First-principles data

Compound, Case, Functional, C_Q(⁶⁹Ga) [MHz], EFG asymmetry (V_xx − V_yy)/V_zz, Voronoi spin population of the atom [electrons], Site-projected net spin of s character (PAW sphere) [electrons], PAW-sphere p spin population of the atom [electrons]
β-gallium oxide, "Ag at the Ga position (Ag_Ga), charge -1, spin 1/2, on the Ga site with 6 O at a mean 2.00 Å, about C1 symmetry, nucleus: Ga with 6 O at 1.90 to 2.09 Å, 3.08 Å from the atom with the most spin", hybrid DFT (HSE06), 8.05, 0.20, -0.001, -0.001, -0.001